crystal & symmetry & case & theory & remark & result \\
\hline
PdGeSe4 & P2/m & sheet, 2 layers & rVV10 & - & mean nearest-neighbour (NN) spacing 2.560 Å; thickness d from the bottommost to the topmost atom 8.921 Å; average interlayer distance d 5.944 Å \\
(100) tetragonal Ce2Pd2Cd surface & P4/mbm & film thickness 7.7 Å & PBEsol & - & mean nearest-neighbour (NN) spacing 2.844 Å; separation of the film's two opposite outermost atomic planes 6.260 Å; minimum nearest-neighbour distance 2.814 Å \\
(010) monoclinic BaRh2Si2 surface & P21/c & film thickness 13.3 Å & r2SCAN & - & mean nearest-neighbour (NN) spacing 2.497 Å; separation of the film's two opposite outermost atomic planes 12.19 Å; minimum nearest-neighbour distance 2.250 Å \\
(110) tetragonal Fe3Co2Ni surface & P4mm & film thickness 3.5 Å & PBEsol & - & mean nearest-neighbour (NN) spacing 2.370 Å; separation of the film's two opposite outermost atomic planes 1.891 Å; minimum nearest-neighbour distance 2.297 Å \\
BaIrAs2 & - & (001) film, thickness t ≈ 11 Å (ordered-cell indices), Co substitution at the outermost Ir sites & PBEsol & - & mean nearest-neighbour (NN) spacing 2.629 Å; thickness d from the bottommost to the topmost atom 9.061 Å; nearest-neighbour distance from a substitution site to the rest of the slab 2.292 Å \\
BaTiNiAs2 & - & (100) film, ~12 Å thick, outermost Ti replaced by Ta & PBEsol & - & mean nearest-neighbour (NN) spacing 2.598 Å; thickness d from the bottommost to the topmost atom 10.16 Å; nearest-neighbour distance from a substitution site to the rest of the slab 2.467 Å \\
(100) tetragonal CsCdAs surface & P4/nmm & film thickness 13.8 Å & HSE06 & - & mean nearest-neighbour (NN) spacing 3.031 Å; separation of the film's two opposite outermost atomic planes 12.29 Å; minimum nearest-neighbour distance 2.637 Å \\
KZrF5 & Immm & (001) surface, 13.7 Å film & HSE06 & - & mean nearest-neighbour (NN) spacing 2.074 Å; separation of the film's two opposite outermost atomic planes 13.05 Å; minimum nearest-neighbour distance 1.921 Å \\
(001) monoclinic Na2Li2IrO4 surface & C2/m & film thickness 12.0 Å & r2SCAN & - & mean nearest-neighbour (NN) spacing 2.000 Å; separation of the film's two opposite outermost atomic planes 10.33 Å; minimum nearest-neighbour distance 1.824 Å \\
TiCu2 & Cmcm & (010) surface, 6.8 Å film & PBEsol & - & mean nearest-neighbour (NN) spacing 2.512 Å; separation of the film's two opposite outermost atomic planes 4.733 Å; minimum nearest-neighbour distance 2.486 Å \\
MgLa3Al & - & (001) film, about 11 Å thick ({110} on the underlying tetragonal axes), with Sm for the outermost La & PBEsol & - & mean nearest-neighbour (NN) spacing 3.201 Å; thickness d from the bottommost to the topmost atom 8.647 Å; nearest-neighbour distance from a substitution site to the rest of the slab 3.192 Å \\
(10-11) rhombohedral MgFe6Ge4 surface & R-3m & film thickness 8.4 Å & PBEsol & - & mean nearest-neighbour (NN) spacing 2.414 Å; separation of the film's two opposite outermost atomic planes 8.051 Å; minimum nearest-neighbour distance 2.289 Å \\
(11-20) trigonal NiCuSb2 surface & P-3m1 & film thickness 4.0 Å & r2SCAN & - & mean nearest-neighbour (NN) spacing 2.467 Å; separation of the film's two opposite outermost atomic planes 2.343 Å; minimum nearest-neighbour distance 2.449 Å \\
Pr2Pt2In & - & (100) film, about 8 Å thick, with La for the outermost Pr & PBEsol & - & mean nearest-neighbour (NN) spacing 2.868 Å; thickness d from the bottommost to the topmost atom 6.457 Å; nearest-neighbour distance from a substitution site to the rest of the slab 2.923 Å \\
(010) monoclinic Si5CGe4 surface & Cm & film thickness 5.6 Å & PBEsol & - & mean nearest-neighbour (NN) spacing 2.203 Å; separation of the film's two opposite outermost atomic planes 5.416 Å; minimum nearest-neighbour distance 1.854 Å \\
SrRh2Zn & R-3m & (11-20) surface, 10.9 Å film & r2SCAN & - & mean nearest-neighbour (NN) spacing 2.601 Å; separation of the film's two opposite outermost atomic planes 8.944 Å; minimum nearest-neighbour distance 2.482 Å \\
(010) monoclinic Zr2Ti3Ni2 surface & C2/m & film thickness 9.7 Å & r2SCAN & - & mean nearest-neighbour (NN) spacing 2.481 Å; separation of the film's two opposite outermost atomic planes 8.289 Å; minimum nearest-neighbour distance 2.294 Å \\
Pt3S2Se2Te2 & C2/m & (001) surface, 17.4 Å film & PBEsol & - & mean nearest-neighbour (NN) spacing 2.460 Å; separation of the film's two opposite outermost atomic planes 14.23 Å; minimum nearest-neighbour distance 2.314 Å \\
(100) tetragonal CrMnAl surface & I4mm & film thickness 7.1 Å & PBEsol & doubtful & mean nearest-neighbour (NN) spacing 2.414 Å; separation of the film's two opposite outermost atomic planes 5.803 Å; minimum nearest-neighbour distance 2.350 Å \\
(001) monoclinic Au2CuSn4 surface & C2/m & film thickness 17.6 Å & r2SCAN & - & mean nearest-neighbour (NN) spacing 2.698 Å; separation of the film's two opposite outermost atomic planes 15.16 Å; minimum nearest-neighbour distance 2.655 Å \\
CaAgCuSi2 & I-4m2 & (100) surface, 8.2 Å film & r2SCAN & - & mean nearest-neighbour (NN) spacing 2.513 Å; separation of the film's two opposite outermost atomic planes 6.495 Å; minimum nearest-neighbour distance 2.296 Å \\
Sc4IrBi2 & I4/mcm & (101) surface, 12.3 Å film & r2SCAN & - & mean nearest-neighbour (NN) spacing 2.736 Å; separation of the film's two opposite outermost atomic planes 11.05 Å; minimum nearest-neighbour distance 2.460 Å \\
(001) orthorhombic Zr2CuGe4 surface & Cmcm & film thickness 5.6 Å & PBEsol & - & mean nearest-neighbour (NN) spacing 2.595 Å; separation of the film's two opposite outermost atomic planes 4.006 Å; minimum nearest-neighbour distance 2.402 Å \\
Nb4W3Mo2 & P-3m1 & (10-10) surface, 11.7 Å film & r2SCAN & - & mean nearest-neighbour (NN) spacing 2.662 Å; separation of the film's two opposite outermost atomic planes 10.23 Å; minimum nearest-neighbour distance 2.513 Å \\
CaScAu4 & - & (110) film, about 10 Å thick, with Cu for the outermost Au & PBEsol & - & mean nearest-neighbour (NN) spacing 2.651 Å; thickness d from the bottommost to the topmost atom 8.340 Å; nearest-neighbour distance from a substitution site to the rest of the slab 2.577 Å \\
(100) tetragonal WRuNi2 surface & I-4m2 & film thickness 3.7 Å & r2SCAN & - & mean nearest-neighbour (NN) spacing 2.447 Å; separation of the film's two opposite outermost atomic planes 2.038 Å; minimum nearest-neighbour distance 2.428 Å \\
(11-20) trigonal Pd2Ni2AgIn5 surface & P3m1 & film thickness 6.6 Å & r2SCAN & - & mean nearest-neighbour (NN) spacing 2.647 Å; separation of the film's two opposite outermost atomic planes 4.714 Å; minimum nearest-neighbour distance 2.510 Å \\
(110) cubic ScCoPtGa surface & F-43m & film thickness 8.7 Å & PBEsol & - & mean nearest-neighbour (NN) spacing 2.557 Å; separation of the film's two opposite outermost atomic planes 6.787 Å; minimum nearest-neighbour distance 2.444 Å \\
(11-20) rhombohedral Ca2LaZn2Ga2 surface & R-3m & film thickness 11.1 Å & r2SCAN & doubtful: the cells may differ in a second way, such as a distortion that only some of them made, so their differences needn't come from the stated change & mean nearest-neighbour (NN) spacing 2.740 Å; separation of the film's two opposite outermost atomic planes 8.833 Å; minimum nearest-neighbour distance 2.444 Å \\
(11-20) trigonal La2Pt2SbP surface & P3m1 & film thickness 6.6 Å & r2SCAN & - & mean nearest-neighbour (NN) spacing 2.661 Å; separation of the film's two opposite outermost atomic planes 5.190 Å; minimum nearest-neighbour distance 2.366 Å \\
(10-10) trigonal MnHfSb2 surface & P-3m1 & film thickness 6.9 Å & PBEsol & - & mean nearest-neighbour (NN) spacing 2.723 Å; separation of the film's two opposite outermost atomic planes 5.972 Å; minimum nearest-neighbour distance 2.673 Å \\
La2YO3 & P-3m1 & (11-20) surface, 10.5 Å film & r2SCAN & - & mean nearest-neighbour (NN) spacing 2.334 Å; separation of the film's two opposite outermost atomic planes 9.292 Å; minimum nearest-neighbour distance 2.178 Å \\